1. N₅Nb₃ (space group Cmcm): revPBE computed smallest direct gap 1.016 eV
2. Al₂GaN₃ (space group Immm), +1% biaxial strain parallel to (001): GGA-PBE (remark: without LO-TO splitting) highest zone-center phonon frequency 621 cm⁻¹